First-principles data

We ran r2SCAN on a V_Al^0 center in MnCo4Al5 (space group P4/mmm) (Wyckoff position 2h (0.5, 0.5, 0.11), in the Al-rich limit) (remark: ends as Co on Al's site beside a vacancy of Co) and found that its defect formation energy is 2.37 eV.

We ran r2SCAN on a V_Y^0 center in YCuO3 (space group Pbcm) (Y-rich conditions) and found that its defect formation energy is 14.59 eV.